DFT results

At the transition-state theory on HSE06-D3(BJ)//r²SCAN+rVV10 (no better than guessing on published processes) level, the initial uptake of bis(2,4-dimethylpentadienyl)ruthenium with no inhibitor on a-Si<sub>3</sub>N<sub>4</sub> with 4.3×10¹⁴ cm⁻² NH<sub>2</sub> and 4.3×10¹⁴ cm⁻² NH versus a-SiO<sub>2</sub> with 4.1×10¹⁴ cm⁻² OH (p<sub>precursor</sub> = 10 Pa) (remark: r2SCAN+rVV10 missed its lab check on sticking probabilities; first steps on ideal surfaces, not a film's selectivity; one patch of a glass that a learned potential made; the limits are for a further step that takes 1 s or no time; the slab has a lower form; this approach missed its lab check on selectivity; uptake on SiO2 is rough) shows a lower bound on log₁₀(r_Si<sub>3</sub>N<sub>4</sub>/r_SiO<sub>2</sub>) at 150 °C of -11.2 and a log10 of the Si<sub>3</sub>N<sub>4</sub>/SiO<sub>2</sub> uptake rate ratio, upper limit, at 150 °C of -2.2.